With LDA, we obtain for In1 Lu2 Si2 (P4/mbm, no. 127) (compare: mixture) a volume in LDA of 19.02 Å³ per atom and a formation energy in LDA of -0.677 eV per atom.